Calculations on BaRh2Si2 in Fddd with DFT (r2SCAN) yield an average Bader volume of Ba of 25.6 Å3, an average Bader volume of Rh of 22.7 Å3 and an average Bader volume of Si of 16.1 Å3.

With r²SCAN shifted to the HSE06 gap, we obtain for BaZnSbH in P3m1 a long-wavelength refractive index of 3.07, an optical permittivity ε_opt of 9.43, a n(589 nm) of 4.06, a Δn(λ → ∞) of 0.416, a birefringence at a wavelength of 589 nm of 1.203 and a direct optical absorption onset E_onset at 1 μm⁻¹ of 1.99 eV.

With r²SCAN+rVV10, we obtain for Fr2KTaTe4 in I-42m an energy spacing of the two uppermost valence bands of 0.00 eV.

Calculations on V6AlAs in Pm-3 with DFT (r2SCAN) yield an interband imaginary permittivity ε″ at 3 eV of 22 and an interband imaginary permittivity ε″ at 5 eV of 9.8.